Computed values

We ran optB86b-vdW on r2SCAN geometries on Si diffusion via vacancies in RuTi [#221] (on Ti's site, paired with a vacancy of Ti) (remark: the same calculation in r2SCAN missed its lab check; an upper bound) and found that its activation energy of diffusion at a fixed vacancy concentration is 2.69 eV. When Zr diffusion via vacancies in Ru$_{2}$Al$_{3}$ [#139] (on Al's site, paired with a vacancy of Al) is calculated with PBEsol on r2SCAN geometries (remark: the same calculation in r2SCAN missed its lab check; a lower, disordered structure isn't counted; an upper bound), the activation energy of diffusion at a fixed vacancy concentration is 1.31 eV. When Hf migration by the vacancy mechanism in NbSi2 [P6222] (on Nb's site, paired with a vacancy of Nb) is calculated with r2SCAN meta-GGA (remark: this method missed its lab check; an upper bound), the activation energy of diffusion at a fixed vacancy concentration is 4.78 eV. We ran optB86b-vdW on r2SCAN geometries on Cr diffusion via vacancies in Pd$_{2}$Si [#189] (on Pd's site, paired with a vacancy of Pd) (remark: the same calculation in r2SCAN missed its lab check) and found that its activation energy of diffusion at a fixed vacancy concentration is 1.11 eV.